crystal & system & method & remark & energy of mixing from Hf2SnS6 and Hf2SnO6 as such sheets [meV/atom] \\
\hline
Hf$_{2}$O$_{3}$S$_{3}$Sn & two-dimensional crystal & DFT (PBE) & doubtful: it includes the strain energy of another functional's geometry & -28.85 \\